First-principles data

crystal, space group, system, functional, D(E) averaged from about 0.4 eV below to about 0.4 eV above EF [states/eV per atom]
Y3NiAl3, #2, "Co on the Ni site, 1-in-4 replacement", DFT (PBEsol), 0.841
TaPd, #129, "Bi on the Pd site, 1-in-16 replacement", HSE06 hybrid DFT, 0.485
TiW2NbSe8, P-6m2, -, MS-B86bl, 0.330
MoIr2, #62, -, HSEsol, 0.365